When β-BaZrP2O8 is calculated with r2SCAN, the theoretical band gap is 4.54 eV.
We ran HSE06 on tetragonal Ca4O3S [I-42m, no. 121] (at 12 GPa) and found that its theoretical band gap is 5.02 eV.